Calculated properties

At the r2SCAN meta-GGA level, a Zn atom (bonded to 3 O at 1.86 to 1.87 Å) in low-density a-InGaZnO4 model with ρ = 4.75 g·cm⁻³ (sample 1, generated by quenching, no defect introduced) (remark: such values missed their lab check; a learned potential made the glass) shows a quadrupole coupling C_Q of ⁶⁷Zn of 57.3 MHz and a field-gradient asymmetry η of 0.10.
According to transition-state theory on ωB97M-V//r2SCAN+rVV10, bis(cyclopentadienyl)dihydridomolybdenum adsorbed on amorphous SiO2 with 4.1 OH per nm² (1.45 nm² cell, gas at 10 Pa) (remark: not checked against measurements; one patch of a glass that a learned potential made; the slab has a lower form) has a log10 of the equilibrium fractional coverage by the intact molecule, ignoring reactions (250 °C) of -1.7.
At the r2SCAN meta-GGA level, the 6 Zn atoms in amorphous In-Ga-Zn-O (In:Ga:Zn = 10:1:1) (sample 1, generated by quenching, no defect introduced) (remark: not checked against measurements; a learned potential made the glass) shows a mean initial-state Zn 1s binding-energy shift (of the 4 bonded to 4 O, relative to the mean of all) of 0.09 eV.
At the r2SCAN meta-GGA level, a Zn atom (bonded to 4 O at 1.96 to 2.05 Å) (the higher in coupling of 2 such) in amorphous In-Ga-Zn oxide (In:Ga:Zn = 2:1:3) (defect-free, quenched sample 2) (remark: such values missed their lab check; a learned potential made the glass) shows a quadrupole coupling C_Q of ⁶⁷Zn of 13.0 MHz and a field-gradient asymmetry η of 0.60.